Calculated properties

zircon-type LuVO4, vanadium-on-lutetium antisite defect / r2SCAN with HSE06 band edges / (+1/+2) thermodynamic transition level above the valence band edge 1.46 eV / (+1/+2) thermodynamic transition level below the conduction band edge 3.02 eV / (0/+1) thermodynamic transition level above the valence band edge 2.19 eV / donor ionization energy (0/+1) 2.29 eV / acceptor ionization energy (−1/0) 3.85 eV / (−1/0) thermodynamic transition level below the conduction band edge 0.63 eV
BaSi7N10 (Pc), self-trapped hole / r2SCAN / EST 0.48 eV / trap level above the valence band edge 1.36 eV / energy cost of the lattice distortion 0.88 eV
HfSnSe4 (P2/m) / r2SCAN+rVV10 / ΔHf -0.94 eV/atom
Fe3Si (Fm-3m), dilute P solute / r2SCAN (remark: it replaces Si) / solution energy at the solubility limit 0.52 eV / volume change ΔV -1.6 Å³ per solute atom
HfZrO4 (Pc, no. 7), W_Hf–Y_Zr center, ordered alloy phase / r2SCAN (remark: some electrons of W_Hf–Y_Zr(-4) may be the host's own; some electrons of W_Hf(-3) may be the host's own) / association energy (positive if bound) for (W_Hf–Y_Zr)′′′′ formed from W_Hf′′′ + Y_Zr′ -0.32 eV
CaB2C2 (I4/mcm, no. 140), Be_B defect, in the growth environment that most promotes this defect / r2SCAN with HSE06 band edges (remark: further charges may be stable) / formation energy at the VBM for charge state -1 2.20 eV
alumotantite (AlTaO4), F_O defect, on the 8d position, fractional coordinates 0.23, 0.19, 0.08 / r2SCAN with HSE06 band edges (remark: further charges may be stable) / N_unpaired (q = +1) 0.00 / N_unpaired (q = 0) 1
CaBi2Ta2O9 (Cmc21), Ti on Ta's site / r2SCAN with HSE06 band edges (remark: further charges may be stable) / (−1/+1) thermodynamic transition level above the valence band edge 0.82 eV / (−1/+1) thermodynamic transition level below the conduction band edge 3.43 eV / (−2/−1) thermodynamic transition level above the valence band edge 4.03 eV / (−2/−1) thermodynamic transition level below the conduction band edge 0.22 eV
Sr3CaSn4O12(011) surface (Pm, no. 6), O termination above O (out of 3 O) and Sr and, on the other side, 2 O (out of 3 O) termination above Ca / r2SCAN / mean surface energy γ 1.67 J/m^2 / mean tensile surface stress averaged over in-plane directions -0.4 N/m
DyPS4(112) surface (I41/acd, no. 142), S termination above half a layer of S and S, from the bulk band edges / r2SCAN (remark: 4f levels left out) / CBM depth below vacuum 4.28 eV
B-Ta2O5, Ar_i defect / r2SCAN with HSE06 band edges (remark: further charges may be stable) / (0/+3) thermodynamic transition level above the valence band edge 1.61 eV / (0/+3) thermodynamic transition level below the conduction band edge 3.09 eV
TaNb4C4(101) surface (I4/m, no. 87), Nb termination above C and Nb / r2SCAN / surface energy 2.75 J/m^2
Y6Al2O(110) surface (Fm-3m, no. 225), 4 Y termination above Y2Al2O / r2SCAN / work function Φ 3.00 eV
Na4MoO2N2 (P-1), (2-21) surface, ending in Na (out of Na4MoO2) over N, Na3MoO2 (out of Na4MoO2) and N, from the bulk band edges / HSE06 / CBM depth below vacuum 1.04 eV
monoclinic HfO2, Ba_Hf–Sc_Hf center / HSE06 (remark: the host may rearrange around Ba_Hf–Sc_Hf(0); the host may rearrange around Ba_Hf(0)) / association energy (positive if bound) for neutral pair from neutral constituents 1.14 eV
zinc-blende InP, As_i defect, in the growth environment that most promotes this defect / r2SCAN+rVV10 with HSE06 band edges (remark: further charges may be stable) / formation energy at the VBM for charge state +3 1.90 eV / formation energy at the VBM for charge state +2 2.15 eV / formation energy at the VBM for charge state +1 2.32 eV / formation energy at the VBM for charge state 0 3.20 eV / formation energy at the VBM for charge state -1 4.50 eV / formation energy at the VBM for charge state -2 6.75 eV
BaSr2O3 (Immm, no. 71), N_O defect, on the 4j site with fractional coordinates 0.5, 0, 0.18 / HSE06 / (0/+1) thermodynamic transition level above the valence band edge 0.85 eV / donor ionization energy (0/+1) 3.07 eV / acceptor ionization energy (−1/0) 2.22 eV / (−1/0) thermodynamic transition level below the conduction band edge 1.71 eV
MnFeV4O12(010) surface (C2, no. 5), 2 O termination above MnV2, from the bulk band edges / r2SCAN+U / CBM depth below vacuum 5.60 eV
MgCdZn2O4(102) surface (I-42m, no. 121), O termination above MgCdZn2O2 / r2SCAN / vertical relaxation of surface oxygen (negative towards the centre of the slab) -0.04 Å
Ruddlesden-Popper SrLa2Al2O7(101) surface (I4/mmm, no. 139), O termination above La, from the bulk band edges / r2SCAN / CBM depth below vacuum 0.88 eV
β-B2O3 (Cmc21), Be on B's site / r2SCAN with HSE06 band edges / E_ZPL (electron capture, initial charge 0) 8.94 eV / reorganisation energy λ for electron capture by a centre of charge 0 1.34 eV / mean phonon energy ħω for electron capture at q = 0 120 meV / lower-bound estimate of the Huang–Rhys parameter S for electron trapping in charge state 0 11.2 / classical barrier for nonradiative electron capture in the 0 charge state 10.77 eV / emission peak energy for radiative electron capture in charge state 0 7.60 eV
Mg(NO3)2(100) surface (Pa-3, no. 205), O termination above NO, from the bulk band edges / HSE06 / CBM depth below vacuum 4.31 eV
Sr2CuGaO3S (P4/nmm), (101) surface, ending in O over Ga / r2SCAN / ESS − EV (filled surface states) 0.43 eV / depth of empty surface states below the conduction band minimum 0.63 eV / direction-averaged surface stress (tensile positive) 1.2 N/m
NdCo2B2(101) surface (I4/mmm, no. 139), B termination above Co / r2SCAN / direction-averaged surface stress (tensile positive) 1.0 N/m